Simulation summary

GGA-PBE gives BaMgS₂O₈ [No. 12] a total magnetic moment per atom of 0.00 μB per atom. r²SCAN gives ZrScTlS₆ [No. 12] a cell volume per atom of 22.4 Å³/atom.